Calculated properties

[transition-state theory on rev-vdW-DF2//r²SCAN+rVV10 (no better than guessing on published processes)] Ru(0001) (bare) versus SiOCH, represented by methylated amorphous SiO2 with 2.8 Si–CH3 and 1.4 OH per nm², initial uptake of dicarbonyl(cyclopentadienyl)(ethyl)ruthenium after the inhibitor acetylacetone (enol) (100 Pa; a layer with a one-molecule gap in each cell wherever it stays), precursor at 10 Pa (remark: this method missed its lab check on sticking probabilities; first steps on ideal surfaces, not a film's selectivity; one patch of a glass that a learned potential made; the slab may have a lower form; this approach missed its lab check on selectivity; uptake on Ru(0001) may be too high): log10 of the uptake rate on Ru(0001) over that on SiOCH (150 °C) = 12.4, log10 of the uptake rate on Ru(0001) over that on SiOCH (250 °C) = 8.9, log10 of the uptake rate on Ru(0001) over that on SiOCH (350 °C) = 6.9